Calculated properties

[r2SCAN+rVV10 on r2SCAN geometries] (0001) face of ruthenium, initially clean, with 15.9 O per nm² added, one impact of a neutral 25 eV Ar atom, perpendicular incidence, path 0.79 Å from O lying 1.2 Å above the top and 0.77 Å from Ru lying at the top itself, slab temperature 0 K, at the time of largest force on the projectile (remark: not checked against measurements; one trajectory, not a mean): potential energy with respect to the substrate at rest and the projectile at infinite separation = 17.20 eV
[HSE06 on r2SCAN+rVV10 geometries] Be-Zr codoped zincblende GaN with 16.7% and 16.7% of the cations replaced, respectively, fully relaxed, single Ga32Be8Zr8N48 SQS (remark: not checked against measurements): valence band offset relative to the wurtzite phase (anion-aligned) = -0.26 eV, conduction band minimum relative to that of the wurtzite phase, anion-aligned = -0.10 eV
[G0W0@ωB97X-D3(BJ)//ωB97X-D3(BJ)] gaseous SiHEt2, name: diethylhydridosilicon (remark: not checked against measurements): EB of occupied level 13 (numbered from the HOMO, degenerate levels grouped) = 20.5 eV, EB of occupied level 14 (numbered from the HOMO, degenerate levels grouped) = 24.2 eV
[RPBE//rev-vdW-DF2] the reaction Al(CH3CH(CH2)CH3)2(EtCp)* → Al(CH3CH(CH2)CH3)(EtCp)* + CH3CH(CH2)CH3* on Al-terminated RuAl(100) (remark: an adsorbate's ring lies on the surface, and has nearly left its metal): barrier height from the adsorbed reactant to the transition state = 0.61 eV
[r2SCAN+rVV10 on rev-vdW-DF2 geometries] clean α-Al2O3(1-102) surface, ordered monolayer of the carboxylic acid C19H38O2 (R-COOH → RCOO* + H*, R = octadecyl, H* on a surface anion), 2.74 × 10¹⁴ molecules/cm², 2 per cell (remark: not checked against measurements): grafting energy per molecule from the vapour onto the ungrafted surface (favourable when negative) = -4.50 eV
[HISS] vacant O site near the interface of SiO2 on the (001) surface of Si0.75Ge0.25 strained to Si, 2.0 Å into the amorphous SiO2 from interface 1, total charge 0, reaction: Si-Si + HF → Si-F + H-Si (remark: one path at one site in one model; may include a change elsewhere in the stack; not checked against measurements): forward energy barrier = 1.19 eV, activation energy for the reverse reaction, Ea,r = 2.95 eV, energy of reaction (final minus initial state) = -1.76 eV
[r2SCAN+rVV10] α-cristobalite SiO2(101) surface with a single-silanol density of 4.9 nm⁻², reaction O-SbI2* + H2O → O-SbI(OH)* + HI (co-reactant's ligand exchange; following O-H* + SbI3 → O-SbI2* + HI; the grafted Sb is bonded to one O of the surface), 1.63 nm² surface cell: transition-state interatomic distance of the Sb–O bond made in the reaction = 1.97 Å, transition-state interatomic distance of the H–O bond made in the reaction = 1.01 Å, transition-state interatomic distance of the H–I bond made in the reaction = 1.77 Å, R(O-H) in the transition-state geometry, shorter of the two bonds broken = 1.38 Å, TS bond length of the longer of the two O–H bonds that are cleaved = 1.58 Å, d(Sb–I) at the TS (bond cleaved) = 3.62 Å
[DFT-r2SCAN] amorphous indium tin oxide (In:Sn = 1:1 in atomic ratio) with interstitial hydrogen (remark: a learned potential made the glass; not checked against measurements): standard deviation over sites of the lowest single-hop barrier for proton transfer to another O, charge +1 = 0.35 eV